Task: estimate the optPBE-vdW result for a neutral Mg-on-La antisite in MgLa2Zn3Al4 in P-4m2 (30-atom cell).
Answer: average DOS within approximately ±0.4 eV of the Fermi level 0.378 states/eV per atom